{"formula": "C18H2BrClF10", "sg": "P-1, triclinic", "xc": "r²SCAN+rVV10", "convex hull distance ΔE_hull [meV/atom]": 308, "cohesive energy (E_coh) [eV atom⁻¹]": 5.40, "calculated density [g/cm³]": 2.14}
{"formula": "NiMn2O6 (nickel manganese oxide)", "sg": "C2/m, monoclinic", "xc": "r²SCAN+U+rVV10", "convex hull distance ΔE_hull [meV/atom]": 146, "calculated density [g/cm³]": 4.79}